When ZrHfSc6O2 (Cm) is calculated with hybrid DFT (HSE06), the computed electronic band gap is 0.00 eV.

We ran HISS on Ca7Bi3O2 (I4/mmm) and found that its computed electronic band gap is 0.00 eV.

We ran rVV10 on C30H12O4 (P-1) (pressurized to 2 GPa) and found that its distance from carbon to the furthest atom in its first coordination sphere is 1.457 Å and its volume change is -8.765 %.

When BiLaSrBaO6 (Cm) is calculated with GW (G0W0@r²SCAN), the threshold energy for strong absorption (10 per micrometer) is 4.681 eV, the reflectance at 589 nm is 11.20 %, the real refractive index (589 nm) is 2.006, the imaginary part of the refractive index at 589 nm is 0.000, the real refractive index (193 nm) is 2.085 and the imaginary part of the refractive index at 193 nm is 0.080.

We ran PBEsol+D3(BJ) on SnHgLi2S2Te2 (Fmm2) and found that its formation energy per atom is -0.61 eV/atom.

We ran DFT-PBEsol on Cd4PbS3Se2 (C2/m) (remark: doubtful: the gap is so narrow that the bands may be inverted) and found that its m_e* is 0.24 m0.

When Sc4Sr3O9 (R3) is calculated with rigid-ion Morse (force field) (remark: doubtful; without LO-TO splitting), the highest phonon wavenumber at q = 0 (without LO–TO splitting) is 810 cm-1.

When Cd2Mg2S3Se (R-3m) is calculated with DFT-PBEsol, the cell volume per atom is 19.3 Å3/atom.